Computed values

At the PBEsol level, Pb4SnSe4Te (R-3m) (remark: without LO-TO splitting) shows a highest-frequency Γ mode without LO–TO splitting of 149 cm-1. According to rVV10, tin tungsten molybdenum sulfide (SnWMoS₆) (Cm, #8) (remark: without LO-TO splitting) has a highest-frequency Γ mode without LO–TO splitting of 398 cm-1. At the PBEsol level, intermetallic MoPt₂Ag (P4/mmm, #123) (remark: without LO-TO splitting) shows a highest-frequency Γ mode without LO–TO splitting of 239 cm-1. At the PBEsol level, Hf2NiSi2 (P4/mbm) (remark: without LO-TO splitting) shows a highest-frequency Γ mode without LO–TO splitting of 454 cm-1. At the MACE-MPA-0 (machine-learned potential) level, intermetallic Sc₃RhCo₂ (P4/mmm, #123) (remark: without LO-TO splitting) shows a highest-frequency Γ mode without LO–TO splitting of 259 cm-1. At the PET-MAD-S 1.6 (machine-learned potential) level, Tl₂S₂Te (Cmc2₁, #36) (remark: without LO-TO splitting) shows a highest-frequency Γ mode without LO–TO splitting of 332 cm-1. According to PBEsol, yttrium indium phosphide (Y₂InP) (R3̄m, #166) (remark: without LO-TO splitting) has a highest-frequency Γ mode without LO–TO splitting of 294 cm-1. At the SevenNet-0 (machine-learned potential) level, intermetallic YScSn (P4/nmm, #129) (remark: without LO-TO splitting) shows a highest-frequency Γ mode without LO–TO splitting of 171 cm-1. At the r²SCAN level, scandium indium telluride (ScInTe₂) (R3̄m, #166) (remark: without LO-TO splitting) shows a highest-frequency Γ mode without LO–TO splitting of 236 cm-1. According to MACE-MPA-0 (machine-learned potential), intermetallic TaNbCo₂ (P2₁/m, #11) (remark: without LO-TO splitting) has a highest-frequency Γ mode without LO–TO splitting of 213 cm-1. At the PBEsol level, intermetallic LaY₄Al₂ (R3̄m, #166) (remark: without LO-TO splitting) shows a highest-frequency Γ mode without LO–TO splitting of 253 cm-1. At the PET-OMat-S (machine-learned potential) level, manganese rhodium germanide (Mn₂Rh₃Ge) (Cmmm, #65) (remark: without LO-TO splitting) shows a highest-frequency Γ mode without LO–TO splitting of 256 cm-1.